{"compound": "interstitial H near the interface of Al2O3 on GaN(0001)", "system": "3.7 Å into the amorphous Al2O3 from interface 1, the Ga face, (0001), of GaN against Al2O3, bonded to 1 O at charge +1, bonded to 1 Al at charge -1", "method": "HSE06", "remark": "one site in one model; its depth differs with its charge; this method missed its lab check", "defect transition level (+1/-1) above E_V of GaN [eV]": 2.81, "trap depth below the GaN conduction band edge, +1/-1 transition [eV]": 0.40, "(+1/-1) charge transition level above the a-Al₂O₃ VBM [eV]": 3.62, "depth of the (+1/-1) defect level below the conduction band edge of amorphous Al₂O₃ [eV]": 1.82}